Computed values

the reactant complex of the gas-phase oxidative addition Rh(acac)(CO) + H2S → RhH(acac)(SH)(CO), singlet; acac: acetylacetonate / ωB97X-D3(BJ) / scissile S–H bond distance: 1.35 Å / Mayer bond order for the sulfur–hydrogen bond that undergoes cleavage in the reaction: 0.95 / Rh–S separation for the bond created by the reaction: 2.28 Å / MBO of the Rh–S bond that forms in the reaction: 0.73 / Rh–H separation for the bond created by the reaction: 2.82 Å / MBO of the Rh–H bond that forms in the reaction: 0.00